{"compound": "SrNiO3", "space_group": "C2/m", "method": "r²SCAN+U+rVV10", "enthalpy of formation [eV atom⁻¹]": -1.83}
{"compound": "ErBiV2W2O12", "space_group": "P2_1", "method": "r²SCAN+U", "enthalpy of formation [eV atom⁻¹]": -2.50}
{"compound": "NiAsTe", "space_group": "P213", "method": "DFT-r2SCAN", "enthalpy of formation [eV atom⁻¹]": -0.19}
{"compound": "GdMnCu4", "space_group": "Cmmm", "method": "DFT-r2SCAN", "enthalpy of formation [eV atom⁻¹]": -0.15}